Calculated properties

Task: estimate the DFT-r2SCAN result for trigonal Mg3Cd2HgSe6 (P3m1).
Answer: E_f -1.0 eV/atom